First-principles data

| crystal | symmetry | theory | result |
|---|---|---|---|
| strontium vanadium fluoride (SrVF5) | P21/c, No. 14 | r²SCAN+U | electron DOS effective mass 28 mₑ; effective density of states for electrons at room temperature 3.7e+21 cm^-3; energy separation to the next conduction band of the same spin 0.00 eV; valence band DOS mass 22 mₑ; N_v at room temperature 2.6e+21 cm^-3; energy offset ΔE to the next same-spin valence band 0.00 eV |
| Na6VBr6Cl2 | Fm-3m | r²SCAN+U+rVV10 | electron DOS effective mass 2.5 mₑ; effective density of states for electrons at room temperature 9.7e+19 cm^-3; energy separation to the next conduction band of the same spin 0.09 eV; hole eff. mass 20 mₑ; valence band DOS mass 11 mₑ; N_v at room temperature 9e+20 cm^-3 |
| nickel cobalt chromium sulfide (NiCoCr4S8) | F-43m, No. 216 | r²SCAN | electron DOS effective mass 2.3 mₑ; effective density of states for electrons at room temperature 8.8e+19 cm^-3; energy separation to the next conduction band of the same spin 0.00 eV; energy of the opposite-spin conduction band minimum above the CBM 0.71 eV; hole eff. mass 1.0 mₑ; valence band DOS mass 1.6 mₑ |
| KCuP2Se5 | P21/c, No. 14 | r²SCAN+rVV10 | electron DOS effective mass 4.1 mₑ; effective density of states for electrons at room temperature 2.1e+20 cm^-3; energy difference between the first and second conduction bands 0.00 eV; hole eff. mass 2.6 mₑ; valence band DOS mass 2.6 mₑ; N_v at room temperature 1e+20 cm^-3 |